Calculated properties

## Pd13S4 (space group P-42m, #111)
r²SCAN results
calculated E_g: 0.00 eV

## orthorhombic lanthanum yttriate
r²SCAN results
calculated E_g: 4.98 eV